DFT results

| formula | theory | remark | V/N [Å³/atom] |
|---|---|---|---|
| full-Heusler VMn2Al | PBEsol | doubtful | 11.8 |